First-principles data

Task: estimate the LDA result for BiSb₃Te₆ (space group Cm, monoclinic) (+3% biaxial strain in the (100) plane) (remark: doubtful).
Answer: density of states N(E) averaged over approximately EF ± 0.2 eV 0.062 states/eV per atom

Q: What does r²SCAN+rVV10 give for NbPtSe2Te2 (space group P2/m) (at 1 GPa)?
A: The density of states N(E) averaged over approximately EF ± 0.2 eV is 0.688 states/eV per atom.

Task: estimate the GGA-PBE result for Ba₂S₆TiV (space group P-3m1, trigonal) (remark: doubtful).
Answer: density of states N(E) averaged over approximately EF ± 0.2 eV 0.336 states/eV per atom and spin polarization near EF 43.28 %

Q: What does LDA give for δ-NTa?
A: The density of states N(E) averaged over approximately EF ± 0.2 eV is 0.393 states/eV per atom.

Task: estimate the GGA-PBEsol result for Ga₃Y (space group Pm-3m, cubic) (on the lattice of ScGa3).
Answer: density of states N(E) averaged over approximately EF ± 0.2 eV 0.390 states/eV per atom

Task: estimate the GGA-PBE result for CoHfNiSi₂ (space group I-4m2, tetragonal) (+3% uniaxial strain along [001], other dimensions held).
Answer: density of states N(E) averaged over approximately EF ± 0.2 eV 0.618 states/eV per atom, spin polarization near EF 10.14 %, maximum site-projected spin moment 0.482 Bohr magnetons, E_strained − E_unstrained 10.55 meV/atom and uniaxial stress (tension positive) 8.260 GPa

Q: What does GGA-PBEsol give for a nanosheet of MoSe₂SnTe₂?
A: The density of states N(E) averaged over approximately EF ± 0.2 eV is 0.422 states/eV per atom.

Task: estimate the GGA-PBEsol result for CRe₃ (space group Cmcm, orthorhombic) (at 6 GPa).
Answer: density of states N(E) averaged over approximately EF ± 0.2 eV 0.295 states/eV per atom

Q: What does GGA-PBE give for NbO₄Ti (space group Cmmm, orthorhombic) (+3% uniaxial strain along [001], other dimensions held)?
A: The density of states N(E) averaged over approximately EF ± 0.2 eV is 0.675 states/eV per atom, the E_strained − E_unstrained is 10.80 meV/atom and the uniaxial stress (tension positive) is 10.34 GPa.

Task: estimate the revTPSS result for WMoN2 (space group P-3m1).
Answer: density of states N(E) averaged over approximately EF ± 0.2 eV 0.429 states/eV per atom and average Fermi velocity 7.461 10⁵ m/s

Q: What does GGA-PBEsol give for C₂Si₂SnTa (space group Imm2, orthorhombic)?
A: The density of states N(E) averaged over approximately EF ± 0.2 eV is 0.396 states/eV per atom.

Q: What does r²SCAN give for L12 TiZn₃ (space group Pm-3m, cubic)?
A: The density of states N(E) averaged over approximately EF ± 0.2 eV is 0.739 states/eV per atom and the average Fermi velocity is 3.849 10⁵ m/s.